1. TaVN in P4/nmm: GGA-PBEsol resistivity times mean free path, ρλ (in the basal plane) 8.618 10⁻¹⁶ Ω m², resistivity times mean free path, ρλ (along c) 21.81 10⁻¹⁶ Ω m², Poisson's ratio (Hill average) 0.268, longitudinal speed of sound in a polycrystal 6.609 km/s, transverse speed of sound in a polycrystal 3.719 km/s, elastic Debye temperature 547.8 K
2. Ru in Fm$\bar{3}$m: GGA-PBEsol density 12.56 g/cm³, mean distance to the nearest neighbour 2.663 Å, lattice constant a 3.767 Å, mean distance from the Ru site to its 12 nearest neighbours 2.663 Å; vs expt.: Ru (hcp, P63/mmc): density = 12.1 g/cm³ (298 K)